At the HSE06 level, In substituting for Pd in Co3Pd2 in P63/mmc (25% In) (remark: doubtful: the cell isn't fully relaxed) shows a DOS within ~0.4 eV of EF of 0.403 states/eV per atom, a DOS spin polarization near EF of -40.86 %, a total spin moment ms of the cell of 12.53 μB and a largest single-site spin moment (m_max) of 2.314 μB.

According to r²SCAN, Ba2SrReO6 in #87 has a net spin moment of 0.10 Bohr magnetons per atom.

According to optB88-vdW, Mo8CP3 in P422 has a computed band gap of 0.00 eV.

According to mBEEF, Pt3Te2Se in R32 has a computed band gap of 0.00 eV.

According to HSE06, a (101) slab of Mg2HfZn3 in #123 (12.0 Å film) has a computed band gap of 0.00 eV.

At the PBEsol level, a neutral zinc vacancy (VZn) in CaCu2Zn3 in #191 (36-atom cell, from the pure elements) shows a defect formation energy of 1.29 eV.

At the v2-sregTM level, a (10-10) slab of La2Rh3Zn in #194 (14.5 Å film) shows a DOS within ~0.2 eV of EF of 0.692 states/eV per atom.

At the r2SCAN+SOC level, a (11-20) slab of RaO in #194 (15.5 Å film) shows a valence band maximum below the vacuum level of 2.07 eV.

At the PBEsol level, MnGa3 in P42/mnm shows a cell length a of 6.151 Å and a unit cell dimension c of 6.728 Å.

At the HSEsol level, a (110) slab of Rh4NiIn5 in #123 (4.4 Å film) shows a DOS within ~0.2 eV of EF of 0.368 states/eV per atom.

At the r²SCAN level, fluorine at the oxygen position (FO) in Cs2Rb2OBr2 in #139 (1 in 5) shows a ΔE_sub of -1.81 eV.

According to r²SCAN, a neutral H interstitial in Rh3Zn in P63/mmc (24-atom cell) has a DOS within ~0.4 eV of EF of 1.062 states/eV per atom.